Calculated properties

Task: estimate the PBEsol result for a carbon substitutional on oxygen (CO) (2-fold site) in CuSiO3 (Pmma) (substituted fraction x = 1/24) (remark: not the ground state).
Answer: net spin moment of the cell 10 μB and largest spin moment on one atom 1.130 μB

Task: estimate the B3LYP result for an antimony substitutional on cadmium (SbCd) (site 2 of 2) in Cd2HgZn3Se6 (P3m1) (Sb doping level: 25%) (remark: doubtful: the moment doesn't fit the electron count, so bands are partly filled on this k-mesh).
Answer: net spin moment of the cell 0.778 μB and largest spin moment on one atom 0.273 μB

Q: What does PBEsol+SOC give for an iron substitutional on germanium (FeGe) in α-cristobalite GeO2 (substituted fraction x = 1/8)?
A: The net spin moment of the cell is 3.998 μB, the largest spin moment on one atom is 3.037 μB and the largest orbital moment on one atom, in size is 0.010 μB.

Task: estimate the optPBE-vdW result for a phosphorus substitutional on selenium (PSe) in AgAlSnSe4 (I-4) (substituted fraction x = 1/20).
Answer: net spin moment of the cell 0.999 μB and largest spin moment on one atom 0.299 μB

Q: What does PBEsol+SOC give for a rhodium substitutional on magnesium (RhMg) in zincblende MgSe (substituted fraction x = 1/27)?
A: The net spin moment of the cell is 2.992 μB, the largest spin moment on one atom is 1.620 μB and the largest orbital moment on one atom, in size is 0.238 μB.

Task: estimate the HSE06 result for a neutral Fe vacancy in LaTi2FeO6 (R3) (40-atom cell).
Answer: net spin moment of the cell 10.94 μB and largest spin moment on one atom 3.676 μB

Task: estimate the HSE06 result for neutral sulfur on the phosphorus site (SP) in CoPS (Pmn2_1) (supercell of 24 atoms).
Answer: net spin moment of the cell 1 μB and largest spin moment on one atom 0.526 μB

Q: What does PBEsol give for a tin substitutional on indium (SnIn) (site 2 of 3) in BiIn3Se6 (P2_1/m) (substituted fraction x = 1/12) (remark: doubtful)?
A: The net spin moment of the cell is 0.272 μB and the largest spin moment on one atom is 0.046 μB.

Q: What does PBEsol give for a germanium substitutional on oxygen (GeO) in alpha-Li2O (substituted fraction x = 1/16)?
A: The net spin moment of the cell is 2 μB.

Task: estimate the PBEsol result for a neutral aluminum-on-bismuth antisite in orthorhombic aluminum bismuth oxide (AlBiO4) (Cmmm) (cell size N_atoms = 24) (remark: doubtful: the moment doesn't fit the electron count, so bands are partly filled on this k-mesh).
Answer: net spin moment of the cell 1.656 μB and largest spin moment on one atom 0.417 μB

Q: What does r2SCAN give for a neutral cadmium vacancy (VCd) in MgCdZn2O4 (Cmmm) (supercell of 32 atoms)?
A: The net spin moment of the cell is 1.993 μB and the largest spin moment on one atom is 0.162 μB.

Task: estimate the PBEsol+D3(BJ) result for Sn substituting for Te in wurtzite CdTe (P63mc) (1 in 18) (remark: doubtful).
Answer: net spin moment of the cell 0.251 μB and largest spin moment on one atom 0.038 μB

Task: estimate the PBEsol result for a gadolinium substitutional on titanium (GdTi) in geikielite (MgTiO3) (substituted fraction x = 1/8).
Answer: net spin moment of the cell 6 μB and largest spin moment on one atom 6.532 μB

Task: estimate the SOGGA result for a neutral Be-on-As antisite in BeGePAs (I212121) (64-atom cell).
Answer: net spin moment of the cell 1 μB and largest spin moment on one atom 0.140 μB

Task: estimate the r2SCAN result for O substituting for F in BaRhF6 (R-3m) (8.33% O).
Answer: net spin moment of the cell 3 μB and largest spin moment on one atom 0.789 μB

Task: estimate the PBEsol result for a neutral sulfur interstitial (S_i) in CsVS2O8 (P-3) (supercell of 36 atoms).
Answer: net spin moment of the cell 6 μB and largest spin moment on one atom 1.668 μB

Task: estimate the RS-DDH result for a neutral rubidium vacancy (VRb) (next to 4 Cu, 4 S and 1 Te) in Rb2Cu2STe (Amm2) (supercell of 36 atoms).
Answer: net spin moment of the cell 1 μB

Q: What does r2SCAN give for a neutral zinc vacancy (VZn) (6-fold site) in MgZn2WO6 (R3) (supercell of 40 atoms)?
A: The net spin moment of the cell is 2.001 μB and the largest spin moment on one atom is 0.178 μB.

Task: estimate the WC result for a zinc substitutional on bismuth (ZnBi) (site 2 of 2) in triclinic BiTaO4 (substituted fraction x = 1/4) (remark: doubtful: the moment doesn't fit the electron count, so bands are partly filled on this k-mesh).
Answer: net spin moment of the cell 0.820 μB and largest spin moment on one atom 0.133 μB

Task: estimate the AM05 result for a neutral chlorine vacancy (VCl) (3-fold site) in RbCa2Cl5 (Immm) (supercell of 32 atoms) (remark: doubtful: a missing or small moment may come from starting with too little spin, or none).
Answer: net spin moment of the cell 0.000 μB and largest spin moment on one atom 0.000 μB

Task: estimate the LDA result for a neutral H interstitial in Rb2O (R-3m) (24-atom cell) (remark: doubtful).
Answer: net spin moment of the cell 0.000 μB and largest spin moment on one atom 0.000 μB

Q: What does r2SCAN+D3(BJ) give for a germanium substitutional on bismuth (GeBi) in Sr3Bi2Se6 (R-3m) (substituted fraction x = 1/6)?
A: The net spin moment of the cell is 1 μB and the largest spin moment on one atom is 0.214 μB.

Q: What does DD-RSH-CAM give for a chromium substitutional on gallium (CrGa) in zinc-blende GaN (F-43m) (Cr doping level: 6.25%)?
A: The net spin moment of the cell is 3 μB and the largest spin moment on one atom is 2.973 μB.

Q: What does r2SCAN+D3(BJ) give for Cu substituting for Mg (site 2 of 2) in Mg2Cd2HgS5 (P1) (1 in 6)?
A: The net spin moment of the cell is 1 μB and the largest spin moment on one atom is 0.406 μB.

Task: estimate the LDA result for a neutral phosphorus vacancy (VP) (site 2 of 4) in Al6P4AsSb (Pm) (supercell of 48 atoms).
Answer: net spin moment of the cell 0.990 μB and largest spin moment on one atom 0.055 μB

Q: What does PBEsol give for Cu substituting for Mg (site 2 of 2) in Mg5Zn3O8 (I4/mmm) (1 in 10)?
A: The net spin moment of the cell is 1 μB and the largest spin moment on one atom is 0.570 μB.

Q: What does LDA give for a zirconium substitutional on bismuth (ZrBi) in pyroxene-type BiGaO3 (substituted fraction x = 1/8) (remark: doubtful)?
A: The net spin moment of the cell is 0.000 μB and the largest spin moment on one atom is 0.000 μB.

Q: What does AM05+U give for neutral aluminum on the tungsten site (AlW) in Al2MnWO8 (Cmmm) (supercell of 48 atoms) (remark: doubtful: the moment doesn't fit the electron count, so bands are partly filled on this k-mesh)?
A: The net spin moment of the cell is 9.797 μB and the largest spin moment on one atom is 3.050 μB.

Task: estimate the HSE06 result for a nickel substitutional on lithium (NiLi) in Li2OsCl6 (R-3) (substituted fraction x = 1/8).
Answer: net spin moment of the cell 9 μB and largest spin moment on one atom 1.647 μB

Q: What does revTPSS give for a neutral indium interstitial (In_i) in InAlS3 (P6_3/mmc) (supercell of 30 atoms) (remark: doubtful)?
A: The net spin moment of the cell is 0.010 μB and the largest spin moment on one atom is 0.000 μB.

Task: estimate the r2SCAN result for an arsenic substitutional on oxygen (AsO) (4-fold site) in hexagonal InGaO3 (substituted fraction x = 1/18).
Answer: net spin moment of the cell 1 μB and largest spin moment on one atom 0.318 μB

Q: What does PBEsol+SOC give for a neutral hydrogen vacancy (VH) in ferroelectric RDP (RbH2PO4) (supercell of 32 atoms)?
A: The net spin moment of the cell is 1 μB, the largest spin moment on one atom is 0.413 μB and the largest orbital moment on one atom, in size is 0.003 μB.